{"compound": "monoclinic Ge₂Si₃(110) surface", "space_group": "C2/m", "system": "7.7-Å-thick slab passivated with hydrogen", "method": "PBEsol", "film thickness t between the outermost non-hydrogen atom centers [angstrom]": 7.432, "shortest distance between non-H atoms [angstrom]": 2.339}